DFT results

Formula & Symmetry & Functional & Remark & Result \\
\hline
RhCoInAl & F-43m & DFT-PBEsol & - & D(E) averaged from about 0.2 eV below to about 0.2 eV above E$_F$ 0.638 states/eV per atom; mean Fermi velocity ⟨v$_F$⟩ 3.233 10⁵ m/s; Hill shear modulus 51.16 GPa; Young's modulus E in the Hill approximation 140.3 GPa; elastic stiffness constant C$_{11}$ 217.8 GPa; elastic stiffness constant C$_{12}$ 163.3 GPa \\
MoPt$_4$W & #12 & vdW-DF-C09 & - & D(E) averaged from about 0.2 eV below to about 0.2 eV above E$_F$ 0.578 states/eV per atom \\
HfMo$_2$O$_{10}$Zr & #2 & DFT-r2SCAN & - & unit cell dimension a 5.772 Å; b 5.816 Å; c-axis lattice parameter 7.793 Å; D$_{calc}$ 4.511 g/cm3; mean nearest-neighbour (NN) spacing 1.827 Å \\
Ag$_7$Co & #225 & DFT-PBEsol & not the ground state & net magnetic moment μ 0.19 μB/atom \\